First-principles data

We ran r2SCAN+rVV10 on monoclinic P21/c Hf0.5Zr0.5O2 co-doped with Zn (3.12%) and W (3.12%) on the cation sublattice (no applied stress, one SQS realization with cell contents Hf15Zr15ZnWO64) and found that its β angle is 99.1 ° and its cell volume per cation is 34.44 Å^3.
We ran r2SCAN+rVV10 on monoclinic (P21/c) ZrO2 with Y on 6.25% of the cation sites and Cl on 3.12% of the anion sites (stress-free, one quasi-random Zr30Y2O62Cl2 cell) and found that its β angle is 98.8 ° and its cell volume per cation is 35.58 Å^3.